DFT results

At the r²SCAN level, monoclinic NiSr2Si2 (C2/m, No. 12) shows a rigidity modulus of 20.2 GPa, a tensile modulus of 52.9 GPa, a Poisson's ratio of 0.31, a density ρ of 4.13 g cm⁻³, a modulus of hydrostatic compression of 44.6 GPa and an elastic anisotropy index Aᵁ of 2.6.

According to r²SCAN, cubic PdRhMgSc (F-43m, No. 216) has a rigidity modulus of 27.4 GPa, a tensile modulus of 76.7 GPa, a Poisson's ratio of 0.40, a density ρ of 7.17 g cm⁻³, a modulus of hydrostatic compression of 127 GPa and an elastic anisotropy index Aᵁ of 6.2.